Simulation summary

* extra iron atom in an interstitial position near the (001) Si/SiO2 boundary (atomistic model 2), bonded to 4 O (charge +2) or 6 Si (charge -2), 1.5 Å into Si from interface 1: HISS (remark: one site in one model; one charge is only metastable; includes a wider rearrangement of the stack; its rebonding leaves an atom further out short of a bond; the defect moves or rebonds away from this site) thermodynamic transition level ε(-1/-2) relative to the Si valence band maximum 2.53 eV
* interstitial O near the interfaces of the HfO2/SiO2 stack on Si(001), 0.6 Å deep in the Si from interface 1, upper Si(001) surface facing SiO2, bonds to 2 Si at charge 0 vs. 2 Si at charge -2: HISS (remark: one site in one model; one charge is only metastable; its rebonding leaves an atom further out short of a bond; not converged with the cell's size; its depth differs with its charge; the same calculation in HSE06 missed its lab check) thermodynamic transition level ε(-1/-2) relative to the Si valence band maximum 1.57 eV
* interstitial C near the Si(001)/Si4O5N2 interface, 0.7 Å into the Si from interface 2, bonded to 1 H + 3 Si at charge +2, bonded to 3 Si at charge -2: HSE (remark: one site in one model; one charge is only metastable; includes a wider rearrangement of the stack; its rebonding leaves an atom further out short of a bond; not converged with the cell's size; this method missed its lab check) thermodynamic transition level ε(-1/-2) relative to the Si valence band maximum 1.48 eV, EC − Et (-1/-2, Si) -0.36 eV, (-1/-2) charge transition level above the VBM of amorphous Si4O5N2 3.69 eV, separation between the amorphous Si4O5N2 conduction-band edge and the -1/-2 trap level, EC − Et 2.31 eV